First-principles data

ordered Ba₂.₅Sr₀.₅Ag in Immm
functional: r²SCAN
Ba 5p orbital occupancy per atom: 6.0
barium 5p band centre (filled states only, Fermi level at zero): -14.76 eV
Ag 4d orbital occupancy per atom: 9.9
silver 4d band centre (filled states only, Fermi level at zero): -5.10 eV

PtIn₄ in I4/mmm
functional: r²SCAN
ΔH_f: -0.3 eV atom⁻¹

CaNi₅As₂ in Immm
functional: r²SCAN
average net Bader charge per Ca atom: 1.38 e
average net Bader charge per Ni atom: -0.07 e
average net Bader charge per As atom: -0.52 e

ordered Cs₀.₅Na₀.₅HgBr₃ in R3̄
functional: r²SCAN+rVV10
in-plane (ab) hole effective mass: 2.6 m₀

Mg₈CuZn₄ in I4/m
functional: r²SCAN
R at λ = 450 nm: 87 %
R at λ = 550 nm: 88 %
R at λ = 633 nm: 89 %
R at λ = 650 nm: 89 %

KLuP₂S₆ in P1̄
functional: r²SCAN
E_above_hull: 0.0 meV atom⁻¹
cohesive energy: 4.06 eV atom⁻¹
crystal density: 3.26 g/cc

La[B(OH)₄](SO₄)·H₂O in P1̄
functional: HSE06
calculated direct band gap: 7.83 eV
calculated band gap including spin-orbit coupling: 7.71 eV

ScMgIrPt in P4mm
functional: r²SCAN
average Bader volume per Sc atom: 9.4 Å³
average Bader volume per Mg atom: 5.1 Å³
average Bader volume per Ir atom: 24.9 Å³
average Bader volume per Pt atom: 24.8 Å³

Ba₂In₄Ga₃Bi in P4̄m2
functional: r²SCAN
V_zz(Ba): -1.78 ×10²¹ V/m²
electric field gradient asymmetry η at the barium nucleus: 0.86
absolute value of eQV_zz/h at the barium nucleus: 10.2 MHz
highest NQR transition frequency for Ba: 5.69 MHz
V_zz(Bi): -38.3 ×10²¹ V/m²
electric field gradient asymmetry η at the bismuth nucleus: 0.00

ZrSe2 in P-6m2
functional: r²SCAN+rVV10
atomic volume: 26 Å³ per atom

ScW₂Mn₉ in C2
functional: r²SCAN
average Bader volume per Sc atom: 11.4 Å³
average Bader volume per W atom: 19.0 Å³
average Bader volume per Mn atom: 13.7 Å³

TiFe2Pt9 in P4/mmm
functional: r²SCAN
maximum integrated spin magnetization within an atomic sphere: 3.61 μ_B

Na3Pa2TiSe6 in C2/m
functional: r²SCAN
ΔH_f: -1.5 eV atom⁻¹

Na₂OsCdH₆ in P3̄m1
functional: r²SCAN
V_zz(H): 1.09 ×10²¹ V/m²
electric field gradient asymmetry η at the hydrogen nucleus: 0.21
absolute value of eQV_zz/h at the hydrogen nucleus: 0.075 MHz
highest NQR transition frequency for H: 0.060 MHz

NaCdInCl₆ in P3̄1c
functional: r²SCAN+rVV10
calculated E_gap: 4.1 eV

CaCl2·6H2O in P321
functional: r²SCAN+rVV10 shifted to the HSE06 gap
n(0): 1.56
electronic contribution to the dielectric constant: 2.45
real refractive index (589 nm): 1.58
Δn (long-wavelength limit): 0.052
double refraction for 589 nm light: 0.053
Abbe number: 60
measured: refractive index = 1.5504 (single crystal, at 589 nm, in the basal plane)

Na₂TiV₂O₆ in C2/m
functional: r²SCAN+U
magnetic moment per atom: 0.0 μB/atom

Pd2IrTe2 in Ibam
functional: r²SCAN
Te 5p orbital occupancy per atom: 4.0
tellurium 5p band centre (filled states only, Fermi level at zero): -4.80 eV

K₃La₂BiS₆ in C2/m
functional: r²SCAN+rVV10
m_e* at 5° from the ab-plane normal: 0.71 m₀
m_e* at 5° from a: 1.1 m₀
effective electron mass in the b direction: 1.1 m₀

ZnSi₂₃ in Pm3̄n
functional: r²SCAN
atomic volume: 22 Å³ per atom

Na₃LiMo₂O₈·6H₂O in R3c
functional: r²SCAN
density-of-states mass of conduction electrons: 33 m₀
conduction-band effective DOS at 300 K: 4.7e+21 cm⁻³
splitting between the lowest and second-lowest conduction bands: 0.00 eV
m_h*: 38 m₀
m*_DOS,h: 29 m₀
N_V (300 K): 3.8e+21 cm⁻³

RaInIO6 in P312
functional: r²SCAN
V_zz(Ra): -27.6 ×10²¹ V/m²
electric field gradient asymmetry η at the radium nucleus: 0.00
V_zz(In): 7.34 ×10²¹ V/m²
electric field gradient asymmetry η at the indium nucleus: 0.00
absolute value of eQV_zz/h at the indium nucleus: 137 MHz
highest NQR transition frequency for In: 22.8 MHz

AgMgGaSe₃ in Cm
functional: r²SCAN+rVV10 shifted to the HSE06 gap
n(0): 2.47
electronic contribution to the dielectric constant: 6.08
real refractive index (589 nm): 2.64
Δn (long-wavelength limit): 0.032
double refraction for 589 nm light: 0.445
photon energy at which the direct absorption coefficient reaches 1 μm⁻¹: 1.49 eV

Y₂Ir₃CuSi₄ in P4̄m2
functional: r²SCAN
optical dielectric constant (real part, 633 nm): -8.1
ε_2 at 633 nm: 11

KLaPaS4 in Imma
functional: r²SCAN+rVV10
m_h* (∥ a): 10 m₀

Ag₃CuF₆ in P1̄
functional: r²SCAN+U
magnetic moment per atom: 0.0 μB/atom

Y2Ir9B6 in P6/mmm
functional: r²SCAN
shortest Ir–B distance: 2.15 Å
shortest Y–Ir distance: 3.03 Å

Ag₃VS₄ in Pmn2₁
functional: r²SCAN
E_above_hull: 0.0 meV atom⁻¹
cohesive energy: 3.63 eV atom⁻¹
crystal density: 4.73 g/cc

CsBa(CO₃)₂ in C2/c
functional: r²SCAN
V_zz(Cs): 2.66 ×10²¹ V/m²
electric field gradient asymmetry η at the cesium nucleus: 0.88
absolute value of eQV_zz/h at the cesium nucleus: 0.220 MHz
highest NQR transition frequency for Cs: 0.043 MHz
V_zz(Ba): 1.34 ×10²¹ V/m²
electric field gradient asymmetry η at the barium nucleus: 0.09

Th(AsO₄)Br in C2/m
functional: r²SCAN
average net Bader charge per Th atom: 2.85 e
average net Bader charge per As atom: 2.89 e
average net Bader charge per O atom: -1.27 e
average net Bader charge per Br atom: -0.66 e

SrScPt₂Ga in I4̄m2
functional: r²SCAN
R at λ = 450 nm: 35 %
R at λ = 550 nm: 46 %
R at λ = 633 nm: 42 %
R at λ = 650 nm: 43 %

W₅Al in Cmmm
functional: r²SCAN
small-sphere absorption in water over the 400–700 nm range: 9.5 μm²/μm³
small-sphere absorption in water over the 700–1350 nm range: 3.7 μm²/μm³